## bare (111)-oriented iridium surface, Cl atom (in Cl3Mo; bonded to Mo, and to Ir of the surface; one of 2 alike) of the adsorbed product of the step MoCl4* → MoCl3* + Cl* (earlier: MoCl5 dissociates at its bond to Cl), at a coverage of 0.98/nm²
r2SCAN ΔSCF on r2SCAN+rVV10 geometries results
remark: not checked against measurements; the product may have lower forms
ΔBE(Cl 2p3/2) vs. Cl bonded to H in HCl(g) (adsorbate-free surface work function Φ added): -3.45 eV
Cl 2p3/2 BE shift, initial-state part (adsorbate-free surface WF added, reference: Cl bonded to H in gas-phase HCl): 1.02 eV
electronic relaxation part of the work-function-corrected chlorine 2p3/2 XPS shift vs. Cl attached to H in HCl vapour (Φ of the adsorbate-free surface added): -4.47 eV

## bare monoclinic ZrO2(-111), Cl atom (bonded to Mo; Cl-Mo 2.29 Å) of intact adsorbed MoOCl4, coverage 0.75 per nm²
r2SCAN ΔSCF on r2SCAN+rVV10 geometries results
remark: not checked against measurements; partly dissociated, with a bond stretched by over 18%; less sure, as electrons probably drifted into a level that the hole pulls down
EB(Cl 2p3/2) − EB(Cl 2p3/2, Cl bonded to Mo in MoOCl4 gas): -2.21 eV
final-state component ΔE_final of the Cl 2p3/2 shift from Cl bonded to Mo in MoOCl4 gas: -1.17 eV

## fully H-covered Si(111) (one terminal H per top Si), Cl atom (in ClOS; bonded to S) of reacted SOCl2 (split into ClOS (on Si) and Cl (on Si)), at a coverage of 0.87/nm²
PBEsol ΔSCF on r2SCAN+rVV10 geometries results
remark: not checked against measurements; other products may be lower; less sure, as electrons probably drifted into a level that the hole pulls down
EB(Cl 2p3/2) − EB(Cl 2p3/2, Cl bonded to S in SOCl2 gas): -1.84 eV

## Al2O3 (amorphous, bare surface), Cl atom (in BCl2; bonded to B) of reacted BCl3 (split into BCl2 (on Al and O) and Cl (on Al)), at a coverage of 0.90/nm²
r2SCAN ΔSCF on r2SCAN+rVV10 geometries results
remark: not checked against measurements; one small patch, and a learned potential made the glass; other products may be lower
EB(Cl 2p3/2) − EB(Cl 2p3/2, Cl bonded to B in BCl3 gas): -1.68 eV
initial-state component of the Cl 2p3/2 binding energy shift with respect to Cl bound to B in gaseous BCl3: -0.82 eV
final-state component ΔE_final of the Cl 2p3/2 shift from Cl bonded to B in BCl3 gas: -0.86 eV

## β-Si3N4(0001) termination carrying 6.0 NH2 + 6.0 NH per nm², Cl atom (in BClH3N2; bonded to B; accepting an H bond from N) of the adsorbed product of the step N-BCl2* + N2H4 → N-BCl(NHNH2)* + HCl (earlier: BCl3 binds at N-H and loses Cl as HCl), at a coverage of 0.67/nm²
PBEsol ΔSCF on r2SCAN+rVV10 geometries results
remark: not checked against measurements; the product may have lower forms
EB(Cl 2p3/2) − EB(Cl 2p3/2, Cl bonded to B in BCl3 gas): -3.00 eV

## F-terminated m-HfO2(-111) (18.3 F nm⁻²), Cl atom (bonded to Ta, and to Hf of the surface) of intact adsorbed TaCl5, at a coverage of 0.76/nm²
HSE06 ΔSCF on r2SCAN+rVV10 geometries results
remark: not checked against measurements; the surface is metastable, as it has a lower form; partly dissociated, with a bond stretched by over 18%; a bond of the surface opens
Cl 2p3/2 binding energy shift with respect to the mean Cl bonded to Ta in the free TaCl5 molecule (5 atoms): 0.26 eV

## bare Ge(100), with buckled dimers (p(2×2)), Cl atom (bonded to Si; Cl-Si 2.04 Å; one of 4 alike) of intact adsorbed Si2Cl6, coverage 0.78 per nm²
PBEsol ΔSCF on r2SCAN+rVV10 geometries results
remark: not checked against measurements; at best metastable, as a reacted form is lower
EB(Cl 2p3/2) − EB(Cl 2p3/2, Cl bonded to Si in Si2Cl6 gas): -2.23 eV

## bare (0001)-oriented cobalt surface, Cl atom (in Cl3Si; bonded to Si) of the adsorbed product of the step SiCl4 → SiCl3* + Cl*, at a coverage of 1.19/nm²
r2SCAN ΔSCF on r2SCAN+rVV10 geometries results
remark: not checked against measurements; the product may have lower forms
ΔBE(Cl 2p3/2) vs. Cl bonded to Si in SiCl4(g) (adsorbate-free surface work function Φ added): -2.80 eV
Cl 2p3/2 BE shift, initial-state part (adsorbate-free surface WF added, reference: Cl bonded to Si in gas-phase SiCl4): -0.49 eV
electronic relaxation part of the work-function-corrected chlorine 2p3/2 XPS shift vs. Cl attached to Si in SiCl4 vapour (Φ of the adsorbate-free surface added): -2.31 eV